Calculated properties

- O17V9 (space group P-1, no. 2): r²SCAN+U shifted to the HSE06 gap long-wavelength limit of the optical refractive index n_∞ 3.18, electronic dielectric constant 10.1, n(589 nm) 2.55, Δn(λ → ∞) 0.424, Δn at 589 nm 0.793, photon energy hν at the 1 per micron onset of direct absorption 1.07 eV
- C18H18O4 (space group P-1, no. 2): r²SCAN+rVV10 shifted to the HSE06 gap long-wavelength limit of the optical refractive index n_∞ 1.79, electronic dielectric constant 3.22, n(589 nm) 1.86, Δn(λ → ∞) 0.546, Δn at 589 nm 0.662, Abbe's number 15
- Ag2Pb2S6U (space group C2/m, no. 12): r²SCAN+rVV10 shifted to the HSE06 gap long-wavelength limit of the optical refractive index n_∞ 2.87, electronic dielectric constant 8.25, n(589 nm) 3.44, Δn(λ → ∞) 0.245, Δn at 589 nm 0.335, photon energy hν at the 1 per micron onset of direct absorption 1.90 eV
- CsPaSe3 (space group Pm-3m, no. 221): r²SCAN+rVV10 shifted to the HSE06 gap long-wavelength limit of the optical refractive index n_∞ 2.86, electronic dielectric constant 8.20, n(589 nm) 2.66, photon energy hν at the 1 per micron onset of direct absorption 1.58 eV, computed E_onset − E_g 0.00 eV, photon energy hν at the 10 per micron onset of direct absorption 1.63 eV
- Ba2S7Si2Zn (space group C2/c, no. 15): r²SCAN+rVV10 shifted to the HSE06 gap long-wavelength limit of the optical refractive index n_∞ 2.15, electronic dielectric constant 4.64, n(589 nm) 2.23, Δn(λ → ∞) 0.030, Δn at 589 nm 0.030, Abbe's number 23
- CaF12Mn3Tl4 (space group Im-3m, no. 229): r²SCAN+U shifted to the HSE06 gap long-wavelength limit of the optical refractive index n_∞ 1.75, electronic dielectric constant 3.05, n(589 nm) 1.77, Abbe's number 37, photon energy hν at the 1 per micron onset of direct absorption 4.75 eV, computed E_onset − E_g 0.70 eV
- AcO6Ra2Ru (space group R-3, no. 148): r²SCAN shifted to the HSE06 gap long-wavelength limit of the optical refractive index n_∞ 2.22, electronic dielectric constant 4.92, n(589 nm) 2.33, Δn(λ → ∞) 0.021, Δn at 589 nm 0.037, photon energy hν at the 1 per micron onset of direct absorption 3.01 eV
- B3CaCrO7 (space group Cmme, no. 67): r²SCAN+U shifted to the HSE06 gap long-wavelength limit of the optical refractive index n_∞ 1.81, electronic dielectric constant 3.27, n(589 nm) 1.83, Δn(λ → ∞) 0.099, Δn at 589 nm 0.108, Abbe's number 55
- FeO8RbSe2 (space group P321, no. 150): r²SCAN+U shifted to the HSE06 gap long-wavelength limit of the optical refractive index n_∞ 1.75, electronic dielectric constant 3.05, n(589 nm) 1.79, Δn(λ → ∞) 0.026, Δn at 589 nm 0.033, Abbe's number 22
- Cl12NNbP2 (space group C2/c, no. 15): r²SCAN+rVV10 shifted to the HSE06 gap long-wavelength limit of the optical refractive index n_∞ 1.90, electronic dielectric constant 3.60, n(589 nm) 1.97, Δn(λ → ∞) 0.026, Δn at 589 nm 0.032, Abbe's number 15
- double perovskite Ca2NiO6W: r²SCAN+U shifted to the HSE06 gap long-wavelength limit of the optical refractive index n_∞ 2.13, electronic dielectric constant 4.55, n(589 nm) 2.20, Δn(λ → ∞) 0.019, Δn at 589 nm 0.022, Abbe's number 23
- C16H22N10O10 (space group P-1, no. 2): r²SCAN+rVV10 shifted to the HSE06 gap long-wavelength limit of the optical refractive index n_∞ 1.76, electronic dielectric constant 3.10, n(589 nm) 1.81, Δn(λ → ∞) 0.323, Δn at 589 nm 0.371, Abbe's number 22
- C2H7N4O5PZn (space group P21/c): r²SCAN+rVV10 shifted to the HSE06 gap long-wavelength limit of the optical refractive index n_∞ 1.66, electronic dielectric constant 2.77, n(589 nm) 1.68, Δn(λ → ∞) 0.115, Δn at 589 nm 0.119, Abbe's number 53
- ClLiO2Te (space group P21/m, no. 11): r²SCAN+rVV10 shifted to the HSE06 gap long-wavelength limit of the optical refractive index n_∞ 2.02, electronic dielectric constant 4.10, n(589 nm) 2.10, Δn(λ → ∞) 0.270, Δn at 589 nm 0.317, Abbe's number 20
- Pb2SnS4 (space group Cmmm): r²SCAN shifted to the HSE06 gap + spin-orbit coupling long-wavelength limit of the optical refractive index n_∞ 3.07, electronic dielectric constant 9.43, n(589 nm) 3.55, Δn(λ → ∞) 0.145, Δn at 589 nm 0.316, photon energy hν at the 1 per micron onset of direct absorption 1.29 eV
- InNaPo2 (space group I4/mcm, no. 140): r²SCAN+rVV10 shifted to the HSE06 gap long-wavelength limit of the optical refractive index n_∞ 3.31, electronic dielectric constant 11.0, n(589 nm) 4.44, Δn(λ → ∞) 0.440, Δn at 589 nm 1.144, photon energy hν at the 1 per micron onset of direct absorption 1.45 eV